Calculated properties

Compound  Symmetry  System  Method  Remark  Result  experiment
Ca4CTeI2  C2/m  (010) surface, 10.4 Å film  GGA-PBEsol  -  electron affinity 1.76 eV  -
O4TiZr (100) surface  Pmn2_1  5.8 Å film  rigid-ion Morse (force field)  -  surface energy 0.63 J/m²  -
Fe2O3  R-3c  -  PBE+U  -  magnetic moment 2.00 μB per atom  saturation moment per atom 0.002 μB (α (hematite), in a saturating field, along perpendicular to [111], weak ferromagnetic moment of canted antiferromagnet)
wurtzite InN  P63mc  neutral Li interstitial, 36-atom cell  GGA-PBE  -  largest shift of a host atom 0.133 Å  -
SbScSeTe2  R3m  2D sheet, 3 layers  LDA (VWN)  doubtful  density of states within about 0.2 eV of the Fermi level 0.170 states/eV per atom  -
GeNiPdSi (110) surface  Pmm2  9.3 Å film  r²SCAN  -  work function 4.76 eV  -
Ba2Cu2LaO8Ta  P4/mmm  La_Ba^0, 28-atom cell, from the pure elements  PET-OMat-S (machine-learned potential)  -  formation energy -1.51 eV  -
AsIn4N2P  P-42m  -  PET-MAD-S 1.6 (machine-learned potential)  -  volume 20.7 Å³ per atom  -
Al2O5Si (001) surface  Cmcm  9.1 Å film  GGA-PBEsol  -  electron affinity 2.91 eV  -
Al3NbTi2 (10-10) surface  P-3m1  3.9 Å film  GGA-PBE  -  density of states within about 0.2 eV of the Fermi level 1.053 states/eV per atom  -
Ba2Si6Sr (010) surface  C2/m  4.0 Å film  LDA  doubtful: it includes the strain energy of another functional's geometry  surface energy 0.90 J/m²  -
SnPtS2Se2  P2/m  -  LDA  doubtful: it includes the strain energy of another functional's geometry  formation energy -0.47 eV per atom  -
AlAsInP  Cm  -  GGA-PBEsol  -  calculated band gap 1.07 eV  -
Ge7Si  Amm2  Ge_Si^0, 32-atom cell, Si-rich  GGA-PBE  -  formation energy -0.11 eV  -
CdHg3I8  Pmm2  -  revPBE+D3  -  calculated band gap 1.39 eV  -
CSi22Sn  Amm2  -  AM05  -  formation energy 0.08 eV per atom  -
HfZr2Ti2N5  R3m  S substituting for N (next to 3 Hf and 3 Ti), 20% S  GGA-PBEsol  -  density of states within about 0.4 eV of the Fermi level 0.443 states/eV per atom  -
MoS3SeW  Pm  2D sheet, 1 layer  PBE+D3(BJ)  -  cleavage energy 0.54 J/m²  -
CNTi2 (010) surface  Pmmn  4.2 Å film  SevenNet-0 (machine-learned potential)  -  surface energy 1.57 J/m²  -
NiRuSi4  Cmmm  Ir_Ru, under +3% of biaxial strain in the (110) plane ({100} on the underlying cubic axes), 1 in 4  GGA-PBE  -  lattice constant a 5.303 Å; lattice constant b 5.655 Å; lattice constant c 5.846 Å; mean distance from the doped site to its 8 nearest neighbours 2.493 Å; change in volume per atom 0.337 %  -
NbS6W2  Cm  -  MACE-MPA-0 (machine-learned potential)  doubtful: it includes the strain energy of another functional's geometry  formation energy -0.88 eV per atom  -
orthorhombic InLiSe2  -  Li_In^0, 32-atom cell  GGA-PBE  doubtful: the moment doesn't fit the electron count, so bands are partly filled on this k-mesh  net spin moment of the cell 1.242 μB; largest spin moment on one atom 0.107 μB  -
β-Ge3N4  P63/m  neutral N vacancy (site 1 of 2), 28-atom cell  optB86b-vdW  doubtful  net spin moment of the cell 0.480 μB; largest spin moment on one atom 0.080 μB  -
As4Ga5P (11-20) surface  R3m  8.1 Å film  LDA  -  electron affinity 4.09 eV  -